DFT results

At the ωB97X-D3(BJ) level, gaseous CoCpF shows a permanent electric dipole moment (μ) of 3.52 D.
According to rev-vdW-DF2, gaseous Fe(C7H9O)(C5H5) (C7H9O has SMILES CC(O)c1cc[cH-]c1) (corresponding to the crystal of space group I41cd with a primitive cell of 8 formula units) has a net dipole moment of 2.04 D and an average Fe–C bond length of 2.037 Å.
According to ωB97X-D3(BJ), gaseous Ge(NH2)4 has a permanent electric dipole moment (μ) of 0.00 D.
According to ωB97X-D3(BJ), gaseous Hf(N(CH3)2)2(C2H5)Cp has a permanent electric dipole moment (μ) of 1.32 D.
According to ωB97M-V without VV10//ωB97X-D3(BJ), gaseous Hf(vinyl)(NMe2)3 (name: tris(dimethylamido)(vinyl)hafnium) has a magnitude of the dipole moment of 1.39 D.
According to ωB97X-D3(BJ), gaseous PtH(CH2CHCH2)2(OH) has a permanent electric dipole moment (μ) of 2.83 D.
At the ωB97M-V without VV10//ωB97X-D3(BJ) level, gaseous Mg(OH)(Me-amd) (name: (N,N'-dimethylacetamidinato)(hydroxo)magnesium) shows a magnitude of the dipole moment of 3.32 D.
At the ωB97X-D3(BJ) level, gaseous Ta(OH)Cl4 shows a permanent electric dipole moment (μ) of 1.69 D.
At the ωB97X-D3(BJ) level, gaseous Mo(CH3O)2F4 shows a permanent electric dipole moment (μ) of 2.83 D.
At the ωB97X-D3(BJ) level, gaseous RhO(C2H4)2(acac) (acac: acetylacetonate) shows a permanent electric dipole moment (μ) of 2.80 D.
According to ωB97X-D3(BJ), gaseous Ru(acac)I(CO)2 (acac: acetylacetonate) has a permanent electric dipole moment (μ) of 4.41 D.
At the rev-vdW-DF2 level, gaseous Fe3(CO)9Te2 (from the crystal with space group P-1, 2 formula units per primitive cell) shows a net dipole moment of 1.23 D, a lowest harmonic frequency of 13 cm⁻¹, an average Fe–C bond length of 1.769 Å, an average Fe–Te bond length of 2.544 Å and a mean d(Fe···Fe), bridged of 2.701 Å.
According to scalar-relativistic r2SCAN, a free pair of neutral tantalum and lead atoms (lowest-lying state found, taken as positive with the positive pole at Pb) has a dipole moment function μ(R) at R = 0.45 Å of -2.61 D, a dipole moment function μ(R) at R = 0.5 Å of -2.50 D, a dipole moment function μ(R) at R = 0.6 Å of -3.75 D, a dipole moment function μ(R) at R = 0.7 Å of -5.95 D, a dipole moment function μ(R) at R = 0.8 Å of -5.24 D and a dipole moment function μ(R) at R = 0.9 Å of -5.21 D.
At the ωB97X-D3(BJ) level, gaseous Pt(NH2NH)(CH3)2Cp shows a permanent electric dipole moment (μ) of 2.71 D.
According to ωB97X-D3(BJ), gaseous Nb(SiHClF)F4 has a permanent electric dipole moment (μ) of 1.13 D.
According to rev-vdW-DF2, gaseous Co(C15H23Si2)2 (C15H23Si2 has SMILES C[Si](C)(C)c1cc([Si](C)(C)C)[c-]2ccccc12) (corresponding to the crystal of space group P21/c with a primitive cell of 4 formula units) has a net dipole moment of 1.06 D and an average Co–C bond length of 2.118 Å.